Formula & Symmetry & Case & Functional & Result \\
\hline
Fe9PtNi2 & P4/mmm & neutral Fe vacancy (V_Fe) (next to 4 Fe and 4 Ni), 24-atom supercell & vdW-DF2 & mean density of states in a window of roughly ±0.4 eV centred on E_F 1.169 states/eV per atom; spin polarization near the Fermi level -28.55 %; net spin magnetization integrated over the cell 45.63 Bohr magnetons; maximum atom-resolved spin moment 2.605 Bohr magnetons \\
Au5Ag2 & P-1 & - & r2SCAN+D3(BJ)-ATM & mean density of states in a window of roughly ±0.4 eV centred on E_F 0.259 states/eV per atom \\
Hf6BGe2 & P31m & - & SCAN+rVV10 & mean density of states in a window of roughly ±0.4 eV centred on E_F 0.637 states/eV per atom \\
La2SbTe3 & P4/nmm & P substituting for Te (site 1 of 3), 16.7% P & r2SCAN-L & mean density of states in a window of roughly ±0.4 eV centred on E_F 0.232 states/eV per atom \\
MgPtAl & Pnma & - & r2SCAN+rVV10 & mean density of states in a window of roughly ±0.4 eV centred on E_F 0.327 states/eV per atom \\
Nb3Au2 & I4/mmm & Ti-on-Nb substitution (Ti_Nb) (next to 2 Au and 12 Nb), 1/15 substitution & TM & mean density of states in a window of roughly ±0.4 eV centred on E_F 0.701 states/eV per atom \\
Sc6Ge2PS3 & P-1 & - & GAM & mean density of states in a window of roughly ±0.4 eV centred on E_F 0.291 states/eV per atom \\
Zr3NbO & R-3m & F-on-O substitution (F_O), 1/7 substitution & DFT-HSE06 & mean density of states in a window of roughly ±0.4 eV centred on E_F 0.564 states/eV per atom \\